{"formula": "parallel bilayer of BN with its upper layer shifted 5/12 of the cell's long diagonal from Ab Ab stacking", "case": "at +4% biaxial strain, sites lettered from the bottom, anions in capitals, Ab Bc is at 1/3", "xc": "r²SCAN+rVV10", "remark": "not checked against measurements", "energy relative to Ab Bc stacking [meV per unit cell]": 2.97, "interlayer distance between facing atomic planes [Å]": 3.319, "potential step (top vacuum minus bottom vacuum) [mV]": 96.1}